Computed values

When a ruthenium dopant on an iridium site in Mn2IrRhCo2Al2 (P-4m2, #115) (1-in-4 replacement) is calculated with r2SCAN+rVV10, the energy of substitution is 0.93 eV.
We ran LDA on a mercury dopant on a zinc site in Au7Zn (Fm-3m, #225) (1-in-4 replacement) (remark: doubtful: it includes the strain energy of another functional's geometry) and found that its energy of substitution is 0.45 eV.
When a palladium dopant on a silicon site in beta-Si3N4 (1-in-18 replacement) is calculated with LDA (remark: doubtful: it includes the strain energy of another functional's geometry), the energy of substitution is 8.86 eV.
We ran HSE06 on a gallium dopant on a copper site in chalcopyrite CuAlTe2 (1-in-10 replacement) and found that its energy of substitution is 1.61 eV.
We ran SevenNet-0 (machine-learned potential) on a nitrogen dopant on an oxygen site (site 1 of 3) in LiBa5Nb4O15 (R-3m, #166) (1-in-15 replacement) and found that its energy of substitution is 3.24 eV.
When a rubidium dopant on a sodium site in K2Na2SeTe (P4mm, #99) (1-in-8 replacement) is calculated with PET-MAD-S 1.6 (machine-learned potential), the energy of substitution is 0.76 eV.
When a hafnium dopant on a lanthanum site (site 1 of 2) in La3TiPd12 (P4/mmm, #123) (1-in-6 replacement) is calculated with r2SCAN, the energy of substitution is -0.21 eV.
We ran PET-OMat-S (machine-learned potential) on Se substituting for Ge in α-PbO2-type GeO2 (Pbcn) (1 in 8) and found that its energy of substitution is 4.16 eV.
We ran BEEF-vdW on a silver dopant on a rhodium site (next to 8 Ti) in Ti3MoRh2 (P-3m1, #164) (1-in-12 replacement) (remark: doubtful: it includes the strain energy of another functional's geometry) and found that its energy of substitution is 2.52 eV.
We ran PET-MAD-S 1.6 (machine-learned potential) on Ge substituting for As in LiSeAsS (Cm) (1 in 8) (remark: doubtful: the cell's symmetry or starting geometry may have kept it from a lower structure) and found that its energy of substitution is -0.16 eV.
When a germanium dopant on an aluminum site (next to 1 As and 3 P) in Al4PAsSb2 (R3m, #160) (1-in-16 replacement) is calculated with r2SCAN, the energy of substitution is 1.83 eV.
When a manganese dopant on an indium site in thortveitite-type In2Si2O7 (1-in-6 replacement) is calculated with PBEsol, the energy of substitution is 0.68 eV.
When Te substituting for Br in Ba2HgO2Br2 (C2/m) (1 in 8) is calculated with r2SCAN, the energy of substitution is 2.95 eV.
We ran PBEsol on a barium dopant on a strontium site (site 2 of 2) in Sr5Cu2O8 (I4/mmm, #139) (1-in-15 replacement) and found that its energy of substitution is 0.60 eV.
We ran PET-MAD-S 1.6 (machine-learned potential) on a tantalum dopant on a niobium site (site 3 of 3) in Nb3WV2C6 (Pm, #6) (1-in-6 replacement) and found that its energy of substitution is -0.13 eV.
When a tin dopant on an indium site in La2InBi5 (Cmmm, #65) (1-in-4 replacement) is calculated with PBEsol, the energy of substitution is -0.12 eV.
When a cobalt dopant on a chromium site in Ta3Mo4Cr (P4/mmm, #123) (1-in-4 replacement) is calculated with BEEF-vdW (remark: doubtful: it includes the strain energy of another functional's geometry), the energy of substitution is 0.57 eV.
We ran LDA on Ir substituting for Ni in ZrNi2Si2 (I4/mmm) (1 in 10) (remark: doubtful: it includes the strain energy of another functional's geometry) and found that its energy of substitution is 0.04 eV.
We ran PET-MAD-S 1.6 (machine-learned potential) on a zinc dopant on a copper site (next to 8 Cu and 4 Rh) in Rh2Cu5 (P-1, #2) (1-in-20 replacement) and found that its energy of substitution is -0.76 eV.
We ran LDA on a tin dopant on an arsenic site (site 1 of 3) in In2Ga3As3Sb2 (Cm, #8) (1-in-9 replacement) (remark: doubtful: it includes the strain energy of another functional's geometry) and found that its energy of substitution is 0.87 eV.
We ran r2SCAN on a lanthanum dopant on a barium site (4-fold site) in Ba4Mg3 (I4/mmm, #139) (1-in-20 replacement) and found that its energy of substitution is 0.35 eV.
We ran LDA on a silver dopant on a copper site in RbK3Cu2As2 (Pm, #6) (1-in-8 replacement) (remark: doubtful: it includes the strain energy of another functional's geometry) and found that its energy of substitution is -0.22 eV.
We ran rev-vdW-DF2 on Ti substituting for Zr (13-fold site) in Zr6Sn2O (P4/mnc) (1 in 24) (remark: doubtful: it includes the strain energy of another functional's geometry) and found that its energy of substitution is 0.40 eV.
We ran r2SCAN on a zirconium dopant on a tellurium site (6-fold site) in Te4O9 (R-3, #148) (1-in-8 replacement) (remark: doubtful: it includes the strain energy of another functional's geometry) and found that its energy of substitution is -4.68 eV.
When Sr substituting for Ti (site 2 of 2) in D024 TiPt3 (P63/mmc) (1 in 12) is calculated with MS2 (remark: doubtful: it includes the strain energy of another functional's geometry), the energy of substitution is 2.61 eV.
When an oxygen dopant on a fluorine site (site 3 of 3) in Pd2InF8 (C2/m, #12) (1-in-24 replacement) is calculated with SevenNet-l3i5 (machine-learned potential), the energy of substitution is 2.43 eV.
When a cadmium dopant on an indium site in Cu2InAlSe4 (I-42m, #121) (1-in-4 replacement) is calculated with HSE06 (remark: doubtful: it includes the strain energy of another functional's geometry), the energy of substitution is 0.87 eV.
We ran r2SCAN+SOC on a gallium dopant on an arsenic site (site 2 of 2) in Sc8As3Se4 (C2/m, #12) (1-in-6 replacement) (remark: doubtful: it includes the strain energy of another functional's geometry) and found that its energy of substitution is 2.14 eV.
When a hafnium dopant on a scandium site (next to 4 Cu, 7 Ga and 4 Sc) in Sc3Cu2Ga3 (Cmcm, #63) (1-in-18 replacement) is calculated with PBEsol, the energy of substitution is 0.31 eV.
When Te substituting for Ti in ramsdellite TiO2 (Pnma) (1 in 16) is calculated with vdW-DF3-opt2 (remark: doubtful: it includes the strain energy of another functional's geometry), the energy of substitution is 7.60 eV.
When a cadmium dopant on an indium site in LiCuIn2Se4 (I-42m, #121) (1-in-8 replacement) is calculated with vdW-DF2 (remark: doubtful: it includes the strain energy of another functional's geometry), the energy of substitution is 0.44 eV.
When a germanium dopant on a copper site in Cu3Au-type PdCu3 (1-in-24 replacement) is calculated with HSE06 (remark: doubtful: it includes the strain energy of another functional's geometry), the energy of substitution is -1.03 eV.